Computed values

compound  symmetry  system  theory  remark  result
isolated Fe adatom at the A step of stepped Rh(111) (square microfacet)  -  -  transition-state theory on RPBE with PBEsol's prefactor  the same calculation in r2SCAN+rVV10 missed its lab check on barriers  edge-diffusion jump rate per path along the base of the step at 25 °C 3600 s⁻¹; edge-diffusion jump rate per path along the base of the step at 100 °C 260000 s⁻¹; edge-diffusion jump rate per path along the base of the step at 250 °C 3.3e+07 s⁻¹; edge-diffusion jump rate per path along the base of the step at 400 °C 4.8e+08 s⁻¹
NO adsorbed on the Al/Ru termination of RuAl(110)  -  -  detailed balance with unit sticking on optB88-vdW//rev-vdW-DF2  the same calculation in rev-vdW-DF2 missed its lab check on binding energies  log10 k_des (s⁻¹) at 200 °C -12.8; log10 k_des (s⁻¹) at 300 °C -7.8; log10 k_des (s⁻¹) at 400 °C -4.3
amorphous gallium-zinc oxide (1:2 Ga:Zn)  -  Ga atom (bonded to 4 O at 1.83 to 1.86 Å) (the 3rd highest in coupling of 3 such), defect-free, quenched sample 4  LAK on r²SCAN geometries  such values missed their lab check; a learned potential made the glass  ⁷¹Ga quadrupolar coupling constant C_Q -7.8 MHz
amorphous indium gallium zinc oxide with an atomic ratio of In:Ga:Zn = 2:1:2  -  O atom (neighbours Ga at 1.85 Å (which has 4 O), Ga at 1.85 Å (4 O), In at 2.31 Å (5 O); 2.44 Å from the defect) at an O vacancy (charge 0; the missing O was bonded to 2 In and 2 Ga; nearest metals In at 1.9 Å, Ga at 2.1 Å, Ga at 2.2 Å, In at 2.4 Å and Zn at 2.9 Å), 1 eV broadening, energy scale calibrated to ZnO's measured peak  r²SCAN with half a core hole  not checked against measurements; a learned potential made the glass; it may ionize in a larger cell  oxygen K-edge photoabsorption cross section at peak 1 of 3 0.89 Mb; O K-edge absorption cross section at the 2nd of 3 peaks 0.90 Mb; σ_abs at the 3rd of 3 O K-edge peaks 0.50 Mb
gas-phase dissociation MgCpCl → MgCl + Cp  -  -  PBE0-D3(BJ)//ωB97X-D3(BJ)  not checked against measurements  bond dissociation energy at 0 K 3.47 eV
bixbyite In2O3  Ia-3  Os on In's site, on the In site with 6 O neighbours at a mean 2.18 Å, net spin 3 μB at charge +2 and 2 μB at charge +1  r²SCAN  the host also self-traps holes; from an extrapolated curve; such barriers missed their lab check, and real ones can be far lower  hole capture barrier from Marcus theory (initial charge state +1) 0.38 eV
shorted capacitor of polar (Pca21) Hf0.5Zr0.5O2 (001) on Ti-ended TiN(111) and under Ir(111)  -  8 cation planes thick, ordered alloy, rock-salt TiN and fcc Ir strained to fit the film, abrupt single-domain model, polarization counted from cubic fluorite, polarized away from the top interface, at the interface that the polarization points away from  r²SCAN+rVV10  not checked against measurements; the top electrode is strained by up to 6.9%; the film became distorted at an interface  number of contacts per unit area between film Hf and electrode Ir atoms 11.4 per nm²; minimum distance between Hf in the film and Ir in the electrode 3.40 Å; average Hf(film)–Ir(electrode) contact distance 3.50 Å
I atom transfer from adsorbed MoOI₃ to the Si-terminated Mo₅Si₃(110) surface, leaving MoOI₂*  -  -  r²SCAN+rVV10//rev-vdW-DF2  the same calculation in rev-vdW-DF2 missed its lab check; the barrier may be too low, as DFT didn't follow the whole path  intrinsic activation energy of the surface step, from the adsorbed reactant 0.28 eV
the gas-phase reaction Ru(tmm)(CO)2 + HOSiH2OSiH2OH → RuH(OSiH2OSiH2OH)(tmm)(CO)2  -  second reactant: a molecular model of a pair of neighbouring silanols; surface modeled: silica; tmm: trimethylenemethane  r²SCAN-D4//ωB97X-D3(BJ)  not checked against measurements; a proton relay through the neighboring OH wasn't searched, and can be far lower  activation enthalpy at 298 K relative to the separated reactants on the triplet surface 159.9 kJ mol⁻¹
atomic silicon adsorbed on ruthenium (0001) with silicon preadsorbed at 11.8 atoms/nm²  -  1.02 nm² cell  RPBE//rev-vdW-DF2  the same calculation in rev-vdW-DF2 missed its lab check on clean surfaces; the layer has a lower arrangement that the search missed  formation energy relative to SiH₄(g) and H₂(g) -0.53 eV; change in adsorption energy relative to the clean surface (positive = weaker binding) 0.32 eV
short-circuited Pt(111)/wurtzite AlN(0001)/Pt(111) capacitor  -  8 cation planes thick, fcc Pt strained to fit the film, abrupt single-domain model, with 1/3 N removed for each outermost cation at its top interface, polarized toward the top interface, planes counted from the interface that the polarization points away from  r²SCAN+rVV10  not checked against measurements; an electrode reconstructed  out-of-plane component of the cation–anion relative polar displacement for cation layer 7 0.55 Å
hafnium zirconate (HfZrO₄)  Pc, #7  (N_O + Ti_Hf) complex, polar orthorhombic phase, Hf and Zr in alternate (001) planes, charge -1, on the O site with 2 Hf at 2.12 to 2.24 Å and 2 Zr at 2.15 to 2.26 Å  r²SCAN  such values missed their lab check, which had only other elements; the frozen core may make Hf's shifts 10 to 20% too large  initial-state Hf 4f core-level binding energy shift relative to the pristine crystal for an atom 2.7 Å from the defect center -0.36 eV; initial-state Hf 4f core-level binding energy shift relative to the pristine crystal for an atom 4.6 Å from the defect center -0.21 eV
an O vacancy near the interface of HfO2 on Si(001)  -  6.5 Å into the amorphous HfO2 from interface 1, the upper (001) face of Si against HfO2, total charge 0, reaction: the O vacancy + H2 → 2 H on its cations  RPBE  one path at one site in one model; the H2 is bound to the site; a doubtful saddle; no saddle lies above both ends; not checked against measurements  energy of the transition state with respect to the neutral site plus free H₂ 1.05 eV
quartz (silicon(IV) oxide)  P3₂21, #154  (Ge_Si + Sn_Si) complex, net spin 1 μB at charge -1 and 0 μB at charge -2  HISS  the same atoms are lower as another defect; such values missed their lab check  0 K emission peak width (FWHM) for capture of a VBM hole by the -2 charge state 0.63 eV
amorphous Ga-Zn oxide (Ga:Zn = 2:1)  -  Ga atom (bonded to 4 O; to 5 O without the defect; 2.18 Å from the defect) at an O vacancy (charge +2; the missing O was bonded to 2 Ga and 1 Zn; nearest metals Zn at 1.7 Å, Ga at 2.2 Å, Ga at 2.6 Å, Ga at 3.1 Å and Zn at 3.1 Å)  r²SCAN  such values missed their lab check; a learned potential made the glass; includes a lasting rearrangement of the glass  ⁷¹Ga quadrupolar coupling constant C_Q 14.0 MHz; asymmetry parameter of the nuclear quadrupole interaction 0.50
wurtzite ZnO(101̄0) fluorinated to 11.9 F/nm²  -  surface Zn atom (bonded to 2 O and 2 F, and to O of the adsorbate; 1.0 Å below the adsorbate-free surface's top heavy atom) beside intact adsorbed RuO4, coverage 0.75 per nm²  HSE06 ΔSCF on r²SCAN+rVV10 geometries  its lab check passed, but had no case like this; the surface is metastable, as it has a lower form  Zn 2p3/2 core-level shift with respect to the substrate line 0.12 eV
amorphous indium gallium zinc oxide with an atomic ratio of In:Ga:Zn = 2:3:1  -  Zn atom (bonded to 4 O; 3.92 Å from the defect) at an O vacancy (charge 0; the missing O was bonded to 2 In, 1 Ga and 1 Zn; nearest metals Zn at 1.4 Å, In at 1.8 Å, In at 2.3 Å, Ga at 2.7 Å and Ga at 3.8 Å)  r²SCAN  not checked against measurements; a learned potential made the glass; with the core hole its sign may differ  initial-state Zn 1s core-level shift (CLS) from the mean Zn binding energy in the defect-free film -0.02 eV; Zn 1s BE shift (initial state only, same atom, defective minus pristine) -0.28 eV
wurtzite aluminium nitride  -  Feᵢ defect, charge +3, 1 unpaired electron  r²SCAN  -  d(Fe–N) for the 3 closest N atoms 2.00 Å; spring constant along the Fe–N axis for each of the 3 nearest N atoms 6.5 eV/Å²; interatomic distance r between Fe and its 4th–6th closest N atoms 2.16 Å; k_stretch(Fe–N) for the 4th–6th nearest N 1.5 eV/Å²; d(Fe–Al) for the 3 closest Al atoms 2.22 Å; spring constant along the Fe–Al axis for each of the 3 nearest Al atoms 11.1 eV/Å²
a-TiSi₂O₆  -  reaction Si-O + NH3 → Si-NH2 + H-O of one molecule with one Si-O bond, at the bond with the lowest transition state found  rev-vdW-DF2 on r²SCAN+rVV10 geometries  barely checked against measurements; a learned potential made the glass; probably about 0.2 eV too low, to judge by coupled cluster on molecules; the search is unsure in glasses with a metal; includes the molecule's move from another atom, where it may react more easily  barrier to reaction from the molecule's energetically most favourable state beside the bond 0.97 eV
monoclinic hafnium(IV) oxide  P2₁/c, #14  (S_O + Zr_Hf) complex, in its lowest form at each charge  HSE  the supercell may bias an open shell's anisotropy; not checked against measurements  formation enthalpy change ΔHf of the defect (q = -1, EF = E_VBM) at -1.5% hydrostatic volumetric strain 133 meV; formation enthalpy change ΔHf of the defect (q = -1, EF = E_VBM) at +1.5% hydrostatic volumetric strain -144 meV; formation energy at -2% (001) biaxial strain relative to the unstrained crystal, charge state -1, Fermi level at the valence band maximum 709 meV; formation energy at +2% (001) biaxial strain relative to the unstrained crystal, charge state -1, Fermi level at the valence band maximum -624 meV; formation energy change ΔE_form at the VBM for defect charge -1 (uniaxial stress ∥ [100], -1% strain) 64 meV; formation energy change ΔE_form at the VBM for defect charge -1 (uniaxial stress ∥ [100], +1% strain) -74 meV
trigonal ditantalum carbide (Ta₂C)  P3̄m1, #164  vacancy-mediated migration of Na, on Ta's site, paired with a vacancy of Ta  r²SCAN  -  m_Na, lowest-energy state 0 μB; relaxation volume in the lowest-energy state 1.0 Å³; closest Na-C contact in the lowest-energy structure 2.39 Å; closest Na-Ta contact in the lowest-energy structure 2.96 Å
amorphous indium-gallium oxide (1:2 In:Ga)  -  O atom (bonded to 3 Ga; 3.49 Å from the defect) at interstitial H (charge -1; as a hydroxyl; nearest metals Ga at 2.4 Å, In at 2.8 Å, Ga at 2.9 Å, Ga at 3.1 Å and Ga at 3.4 Å)  r²SCAN  such values missed their lab check; a learned potential made the glass; metals trap two of the electrons, and in HSE06 such forms are almost never as stable as charge +1  ¹⁷O QCC (C_Q) 6.09 MHz; asymmetry parameter of the nuclear quadrupole interaction 0.50
reaction SiHCl₃* → SiCl₃* + H* on Si-terminated tetragonal WSi₂(112) precovered with 4.8 CH₃ per nm²  -  1.24 nm² cell  harmonic transition-state theory on RPBE//rev-vdW-DF2  the layer rearranges into a higher form than its reference, and a lower one may exist; may be too fast, as any rise to the separated fragments isn't counted  log10 of the reactive sticking probability at 300 °C, assuming no blocking by the layer -26.3
polar o-HfO₂ co-doped on the cation sublattice with Mg (3.12%) and W (3.12%)  -  stress-free, one quasi-random Hf30MgWO64 cell, uniform polarization reversal through the tetragonal structure  GGA-PBEsol  the same calculation in r2SCAN+rVV10 missed its lab check; the tetragonal structure is no minimum here, so the path may pass by others; real films switch at far lower fields  intrinsic coercive field from the maximum slope of the switching path, forward 15.9 MV/cm; intrinsic coercive field for backward switching, from the steepest slope of the energy path 16.2 MV/cm
the reaction Ni(tmeda)Cl2* + Al(CH3)2* → Ni(tmeda)Cl* + Al(CH3)2Cl* on Ni(111)  -  tmeda: tetramethylethylenediamine  r²SCAN+rVV10//rev-vdW-DF2  the same calculation in rev-vdW-DF2 missed its lab check; the path may rise further; only an estimate, as no saddle converged; the top lies below the separated reactants or products  ΔE‡ from the separately adsorbed reactants -0.13 eV
MoI₄* dissociation to MoI₃* + I* on the (110) face of Si-terminated Mo₃Si carrying 3.7 N(CH₃)₂ per nm²  -  1.35 nm² cell  harmonic transition-state theory on r²SCAN+rVV10//rev-vdW-DF2  the same calculation in rev-vdW-DF2 missed its lab check on clean surfaces' barriers; the barrier may be too high, as the path starts above the reactants' lowest state; the layer rearranges into a higher form than its reference, and a lower one may exist; the search may have missed a lower arrangement of the layer; any barrier to entering the layer is left out; may be too fast, as any rise to the separated fragments isn't counted  log10 of the reactive sticking probability at 300 °C, assuming no blocking by the layer -2.4
germanium-I  -  (S_Ge + Oᵢ) complex, in its lowest form at each charge  r²SCAN  -  lowest principal value of the defect elastic dipole, q = +2, Fermi energy at the valence-band maximum (expansion positive) 3.3 eV; intermediate principal value of the elastic dipole tensor (positive = expansive) for charge state +2, Fermi level at the VBM 5.0 eV; largest elastic dipole eigenvalue at charge +2, Fermi energy at the valence-band maximum (positive if the lattice expands) 14.8 eV
the aqueous cleavage of the Si-C bond of Si(OSiH3)(OH)2-CH3 (a cluster model of a low-k organosilicate) by NH2O⁻  -  3 further explicit waters, etchant at 1 mol/L, associative path  r²SCAN-D4/SMD//B3LYP-D4  this method missed its lab check; the change with temperature is unreliable; B3LYP-D4 and ωB97M-V disagree, so the saddle may be misplaced  log10(k_Eyring/s⁻¹) per bond at 80 °C with 1 mol/L etchant -9.2
HCOOH* → HCOO* + H* on Mo(110) precovered with 2.7 CH₂CHCH₂/nm²  -  1.12 nm² cell  RPBE//rev-vdW-DF2  further bonds break past the saddle  intrinsic activation energy of the surface step, from the adsorbed reactant 0.41 eV; ETS(covered) − ETS(clean), both relative to the gas phase 0.15 eV
amorphous indium gallium zinc oxide with an atomic ratio of In:Ga:Zn = 2:1:3  -  In atom (with a share of the trapped electrons; neighbours O at 2.07, 2.21, 2.27 and 2.46 Å; nearest metal Zn at 2.55 Å; 1.76 Å from the defect) at an O vacancy (charge 0; the missing O was bonded to 1 In and 2 Zn; nearest metals Zn at 1.2 Å, In at 1.8 Å, Zn at 2.5 Å, Zn at 3.3 Å and Zn at 3.3 Å)  r²SCAN  not checked against measurements; a learned potential made the glass; with the core hole its sign may differ  initial-state In 1s core-level shift (CLS) from the mean In binding energy in the defect-free film 0.27 eV; In 1s BE shift (initial state only, same atom, defective minus pristine) 0.51 eV
the aqueous oxidation of the Ge-Ge bond of GeH(GeH3)2-GeH3 (a cluster model of germanium) by H2O2  -  3 further explicit waters, etchant at 1 mol/L, one-step oxidation  ωB97M-V/SMD//B3LYP-D4  this method missed its lab check; ωB97M-V's barriers for Ge and SiGe are far above those from measured etch rates  ΔΔG‡_solv (continuum model, 25 °C) 42.7 kJ mol⁻¹; contribution of the zero-point energy change to the free energy of activation at 25 °C 1.0 kJ mol⁻¹; thermal enthalpy component of the free energy barrier at 25 °C 0.1 kJ mol⁻¹
rock-salt magnesium monoxide  -  (B_Mg + B_Mg) complex, charge +1, spin 1/2, about C2 symmetry, nucleus: O with 1 B at 1.49 Å and 5 Mg at 2.10 to 2.41 Å, 1.49 Å from the atom with the most spin, mean of 2 alike  HSE  this charge is never the stable one  ¹⁷O principal hyperfine coupling constant (smallest in magnitude) -13.4 MHz; oxygen-17 hyperfine interaction tensor eigenvalue with the middle absolute value -13.6 MHz; oxygen-17 hyperfine interaction tensor eigenvalue farthest from zero -45.2 MHz; A_iso^core(¹⁷O) 7.81 MHz